1. gaseous SeHPh, name: hydrido(phenyl)selenium: binary-encounter-Bethe (BEB) theory on Hartree-Fock orbitals with an ωB97M-V threshold (remark: not checked against measurements) 70 eV total electron ionisation (EI) cross-section 16.8 Å², 100 eV total electron ionisation (EI) cross-section 16.1 Å², 200 eV total electron ionisation (EI) cross-section 12.5 Å², 500 eV total electron ionisation (EI) cross-section 7.23 Å², 1000 eV total electron ionisation (EI) cross-section 4.35 Å²
2. a-InGaZnO (In:Ga:Zn = 2:1:2), O atom (bonded to 3 In and 1 Zn at 2.03 to 2.27 Å), quenched, defect-free, sample ID 4: r2SCAN with semicore states (remark: such values missed their lab check; a learned potential made the glass) nuclear quadrupole coupling constant C_Q of ¹⁷O -3.08 MHz
3. tetragonal Au$_{2}$Be (space group I4/mmm): RPBE (remark: not checked against measurements) resistivity–mean free path product for transport along a, constant-λ approximation 9.00 ×10⁻¹⁶ Ω m², c-axis ρ₀λ figure of merit in the constant-mean-free-path approximation 8.97 ×10⁻¹⁶ Ω m², (ρ₀λ)_avg, average over transport directions, constant mean free path 8.99 ×10⁻¹⁶ Ω m²
4. periodic (001) heterostructure of rutile-structured TiO$_{2}$ and SiO$_{2}$, 3 and 1 cation planes in turn, stress-free, space group Amm2: DD-PBE0 on r2SCAN+rVV10 geometries (remark: not checked against measurements) computed electronic band gap 3.07 eV
5. 3C-silicon carbide (space group F$\bar{4}$3m), carbon-site lead: DD-RSH-CAM nearest-neighbor Pb-Si distance (charge state +3) 2.41 Å, distance of the Pb atom from the lattice site, charge +3 0.01 Å, nearest-neighbor Pb-Si distance (charge state +2) 2.35 Å, distance of the Pb atom from the lattice site, charge +2 0.05 Å, nearest-neighbor Pb-Si distance (charge state +1) 2.32 Å, distance of the Pb atom from the lattice site, charge +1 0.06 Å
6. a-InGaZnO (In:Ga:Zn = 2:1:1), O atom (bonded to 2 In and 1 Ga; 3.63 Å from the defect) at an O vacancy holding one H (charge -1; as H on metal; the missing O was bonded to 1 In, 1 Ga and 1 Zn; nearest metals In at 2.2 Å, In at 2.6 Å, Ga at 3.3 Å, Zn at 3.6 Å and Ga at 3.8 Å): LAK on r2SCAN geometries (remark: such values missed their lab check; a learned potential made the glass; it may ionize in a larger cell; metals trap two of the electrons, and in HSE06 such forms are almost never as stable as charge +1; includes a lasting rearrangement of the glass) nuclear quadrupole coupling constant C_Q of ¹⁷O 4.05 MHz
7. amorphous In-Ga mixed oxide with a molar In-to-Ga ratio of 1:1, Ga atom (bonded to 4 O; to 5 O without the defect; 3.52 Å from the defect) at an O vacancy holding one H (charge -1; as H on metal; the missing O was bonded to 2 In and 1 Ga; nearest metals Ga at 1.7 Å, In at 2.3 Å, In at 2.4 Å, Ga at 3.1 Å and In at 3.2 Å): DFT-r2SCAN (remark: not checked against measurements; a learned potential made the glass; metals trap two of the electrons, and in HSE06 such forms are almost never as stable as charge +1; without the cell's charged background, about 0.2 eV higher per unit of positive charge; with the core hole its sign may differ) initial-state contribution to the Ga 1s binding energy shift from the average over Ga atoms in the defect-free film 0.49 eV, initial-state Ga 1s core-level binding energy shift relative to the same atom in the defect-free structure 0.04 eV
8. polar orthorhombic (Pca21) Hf0.5Zr0.5O2 with Bi on 18.8% of the cation sites and compensating vacancies on 4.69% of the O sites, stress-free, one quasi-random Hf13Zr13Bi6O61 cell, single domain, axis 1 the long one and 3 along the polarization as counted from fluorite: DFT (LDA) (remark: not checked against measurements; the polar phase is strongly distorted) effective piezoelectric coefficient d33,f of a clamped film along c -1.18 pm/V
9. vapor-phase conversion of Pt(CH$_{3}$)$_{2}$(CO)$_{2}$ into PtH(CH$_{3}$)$_{2}$(NH$_{2}$)(CO)$_{2}$ via NH$_{3}$ oxidative addition: transition-state theory with Eckart tunneling on PW6B95-D3(BJ)//ωB97X-D3(BJ) (remark: the same calculation in ωB97M-V missed its lab check on rates; may be far slower at low pressure) log₁₀[k$_{∞}$(100 °C)/(cm³ molec⁻¹ s⁻¹)] -53.0, log₁₀[k$_{∞}$(200 °C)/(cm³ molec⁻¹ s⁻¹)] -44.7, log₁₀[k$_{∞}$(300 °C)/(cm³ molec⁻¹ s⁻¹)] -39.2, log₁₀[k$_{∞}$(400 °C)/(cm³ molec⁻¹ s⁻¹)] -35.3
10. added Sc atom in a-SiCN:H (H content 39 at.%), charge q = +3, E$_{F}$ − E$_{VBM}$ = E$_{g}$/2, mean of the per-cell minimum-energy sites: PBEsol on r2SCAN geometries (remark: not checked against measurements; the glass is a bond-switching model; the glass settled further in some cells) heat of solution relative to bulk Sc 2.74 eV, solution energy relative to a free scandium atom -1.79 eV
11. Pca21-phase ZrO$_{2}$ with Mo on 12.5% and vacancies on 6.25% of the cation sites, the vacancies compensating the dopant charge, mechanically free, single Zr$_{26}$Mo$_{4}$O$_{64}$ SQS, monodomain, long axis as 1, polarization as 3, sign of P taken from the fluorite reference: DFT-HSE06 (remark: not checked against measurements; the polar phase is strongly distorted) C11 189 GPa, C22 310 GPa, C33 313 GPa, C23 112 GPa, C13 57 GPa, C12 85 GPa
12. rhombohedral ZnInGaO$_{4}$ (indium gallium zinc oxide) (space group R3m), gallium-site manganese, under the most favourable growth conditions for the dopant, Δμ_Mn = -2.6 eV and Δμ_Ga = -2.5 eV relative to the elemental phases: r2SCAN with HSE06 band edges (remark: not checked against measurements) defect formation energy of the +2 charge state for E$_{F}$ at the valence band edge -1.45 eV, defect formation energy of the +1 charge state for E$_{F}$ at the valence band edge -1.05 eV, defect formation energy of the 0 charge state for E$_{F}$ at the valence band edge -0.02 eV, defect formation energy with E$_{F}$ halfway between the VBM and CBM -0.02 eV